optB88-vdW gives W3Ir (Pm-3n) a density of states N(E) averaged over approximately E_F ± 0.2 eV of 1.020 states/eV per atom, an arithmetic mean of the Voigt and Reuss shear moduli of 124.7 GPa, a Young's modulus E in the Hill approximation of 330.7 GPa, an elastic stiffness coefficient c11 of 589.4 GPa, an elastic stiffness coefficient c12 of 181.8 GPa and an elastic stiffness coefficient c44 of 88.71 GPa.

rigid-ion Morse (force field) predicts that sodalite-type tetracalcium trialuminate (remark: without LO-TO splitting) has a highest Γ-point phonon frequency of 841 cm-1.

PBEsol+D3(BJ) gives Mg2AgAlTe4 (I-42m) a V/N of 30.4 Å3/atom.

PBEsol gives FrICl2 (R-3m) a mean electronic dielectric constant ε_∞ of 3.612, a n_avg (long-wavelength limit, mean over directions) of 1.900 and an optical birefringence (extraordinary minus ordinary) of 0.472.